compound	space group	case	method	remark	result
SnAt$_2$	-	isolated sheet, two layers, turned 180°, At over At	sX-LDA	-	ionization energy 6.0 eV
MnCrAs$_2$	Pmn2$_1$	-	HSE06	doubtful: it relaxed to a cell whose proportions differ from the given one's by over 8%	computed band gap 0.0 eV
Nb$_2$SiB	P6$_3$/mmc	-	r2SCAN	-	computed band gap 0.0 eV
IrRuFe$_6$	P$\bar{3}$m1	2 + 2 superlattice	SevenNet-0 (machine-learned potential)	-	shear modulus (Hill average) 39.20 GPa; Young's modulus (Hill average) 108.0 GPa; Poisson's ratio (Hill average) 0.377; longitudinal speed of sound in a polycrystal 4.272 km/s; transverse speed of sound in a polycrystal 1.898 km/s; elastic Debye temperature 278.6 K